Compound  Symmetry  Theory  Result
bismuth ruthenium cobalt oxide (Bi₂RuCoO₆)  P4/mmm, tetragonal  PBE  near-Fermi-level density of states (DOS, window half-width ≈ 0.2 eV) 0.688 states/eV per atom; DOS spin polarization near E_F -45.56 %; max. atomic spin moment m_s 2.018 μ_B
InAsN2  P-4m2  LAK  near-Fermi-level density of states (DOS, window half-width ≈ 0.2 eV) 0.191 states/eV per atom; mean carrier speed at the Fermi energy 7.739 10⁵ m/s